SiO2/Si(111), O atom (bonded to 2 Si at 1.62 to 1.66 Å with an angle of 136°; 3.6 Å from the defect's centre; 0.5 Å into the amorphous SiO2 from the interface) at a Si dangling bond (backed by three Si, a centre of the Pb family) (charge 0; spin moment 1 μB; 1.1 Å into the Si from the interface) in a stack by HSE06 ΔSCF (remark: atoms' shifts narrowly missed their lab check; one small model of the interface; the mean of any spin-split line) -> O 1s binding energy shift relative to the average inside the defect-free amorphous SiO2 -1.09 eV
α-quartz SiO2 (P3221), P on Si's site next to P on Si's site, net spin 1 μB at charge -1 and 0 μB at charge -2, in a metastable form at charge -2 by HISS (remark: one charge is never the lowest (negative U); it has rearranged away from the named sites; such values missed their lab check) -> E_opt (vertical), electron photoionization to the conduction band from charge -2 4.15 eV, vertical optical emission energy, defect to valence band, charge -2 before capture 4.83 eV